DFT results

crystal, symmetry, system, theory, result
TaSiO4, "C2, no. 5", -, r2SCAN, crystallographic density Dx 5.52 g/cm³; energy relative to competing phases 104 meV atom⁻¹; cohesion energy 6.86 eV atom⁻¹; density of states at the Fermi level 0.11 per eV per atom
MgB2C6, "Pnma, no. 62", -, "a learned potential, on a structure that the potential relaxed and DFT didn't", "MLIP-relaxed volume (no DFT relaxation) 9.00 Å3/atom; MLFF formation energy E_form of the MLFF-optimised structure without DFT re-optimisation 0.001 eV atom⁻¹; energy relative to competing phases from a machine-learning potential, on a geometry optimized with the potential but not with DFT 133 meV atom⁻¹"
LiCu5Al6Te12, C2, -, HSE06, calculated Eg 2.33 eV
AlB, "R-3m, no. 166", -, r2SCAN, net magnetization 0.00 μB/atom
half-Heusler CoVSb, -, (331) face, r2SCAN+rVV10, γ_surf 1.63 J m-2
Pd12Co2Cu2S7, "P-43m, no. 215", -, r2SCAN, volume per atom 15.2 Å3/atom
Mn4IrAl, Amm2, -, r2SCAN, net magnetization 0.00 μB/atom
Pb3S, "P4/nmm, no. 129", -, r2SCAN+rVV10, crystallographic density Dx 9.51 g/cm³; energy relative to competing phases 27 meV atom⁻¹; cohesion energy 3.41 eV atom⁻¹; density of states at the Fermi level 0.30 per eV per atom
ZnMn6GeN2, "Pmmn, no. 59", -, r2SCAN, FM stabilisation energy with both spin configurations on a common structure -147.1 meV per magnetic atom; shift in FM stabilisation energy relative to antiparallel order for each 1% of volume expansion -6.01 meV per magnetic atom; ratio of local moment magnitudes in the ferromagnetic state to those in the antiferromagnetic state 0.95
FeNiAl2, P4/mmm, "double counting: fixed, kelvin: 600", PBEsol+DMFT at 600 K with a fixed double counting, "DMFT magnetic-ion character of the band-edge states (lesser of the two edge values, 0 if there is no gap or a broad band defines it) 0.00 %"
W7Ge3, "P-3m1, no. 164", -, r2SCAN, net magnetization 0.00 μB/atom
Al2CuFe, "P4/mmm, no. 123", -, r2SCAN, B0 136 GPa
NaBeSb, P4/nmm, -, r2SCAN, ΔHf -0.26 eV atom⁻¹
BePN2, "Aea2, no. 41", -, r2SCAN, ΔHf -0.83 eV atom⁻¹
SnCoNiO5, "P-1, no. 2", -, r2SCAN+U+rVV10, calculated Eg 0.37 eV
CuNa4O3, "Cm, no. 8", -, r2SCAN+U, crystallographic density Dx 3.20 g/cm³; energy relative to competing phases 59 meV atom⁻¹
Mn2F5, "P-1, no. 2", -, r2SCAN+U, volume per atom 13.3 Å3/atom
Os3MnLi, "Pbcm, no. 57", -, r2SCAN, ΔHf 0.02 eV atom⁻¹
Ca4O3, "P-3m1, no. 164", -, r2SCAN, site magnetic moment (max.) 0.05 μB; saturation magnetization 0.00 T; absolute DOS spin polarization at EF 4 %
Fe3V4La3, "P63/mmc, no. 194", -, r2SCAN, site magnetic moment (max.) 2.67 μB; saturation magnetization 0.14 T; absolute DOS spin polarization at EF 8 %
Bi2B9S9, "P-1, no. 2", -, HSE06, calculated Eg 0.69 eV
SrSc2O2, Cmmm, -, r2SCAN, crystallographic density Dx 3.42 g/cm³; energy relative to competing phases 63 meV atom⁻¹; cohesion energy 5.62 eV atom⁻¹; density of states at the Fermi level 0.39 per eV per atom
SnCu3Li7Na4Te9, "C2221, no. 20", -, "r2SCAN, harmonic", "lowest zone-centre optical mode frequency calculated with r2SCAN (negative if imaginary) 17 cm^-1; maximum Γ-point phonon frequency ω_max (r²SCAN, no non-analytic term correction) 385 cm^-1; lowest cell-doubling phonon frequency (r2SCAN, negative if imaginary) 9 cm^-1; wavenumber of the largest imaginary mode at the r²SCAN level (written as negative, 0 if absent) 0 cm^-1; upper limit of the r2SCAN phonon spectrum 385 cm^-1; average phonon frequency ⟨ω⟩ calculated with r2SCAN 159 cm^-1"
SiTeSe, "R-3m, no. 166", -, r2SCAN+rVV10, crystallographic density Dx 5.27 g/cm³; energy relative to competing phases 175 meV atom⁻¹; cohesion energy 3.46 eV atom⁻¹; density of states at the Fermi level 0.38 per eV per atom
BaSbF5, "Pbcm, no. 57", -, HSE06, "calculated smallest direct band-gap energy Eg,dir 6.25 eV"
Al2Ni9Zr9Si7, "P-6m2, no. 187", -, r2SCAN, ΔHf -0.80 eV atom⁻¹
Fe2K2O3, "P21/c, no. 14", -, r2SCAN+U, ΔHf -1.46 eV atom⁻¹
BiLiSe2, "R-3m, no. 166", (10-11) face, r2SCAN+rVV10, γ_surf 0.54 J m-2
Bi4CaSr3Fr4, "Pm, no. 6", (010) face, r2SCAN+rVV10, γ_surf 0.48 J m-2
Nb7B2, "Pmma, no. 51", -, r2SCAN, crystallographic density Dx 8.21 g/cm³; energy relative to competing phases 26 meV atom⁻¹; cohesion energy 6.75 eV atom⁻¹; density of states at the Fermi level 0.69 per eV per atom
MnSrO2, "Pna21, no. 33", (210) face, r2SCAN, γ_surf 0.77 J m-2
Zn2Al2O5, P21, -, r2SCAN, volume per atom 10.0 Å3/atom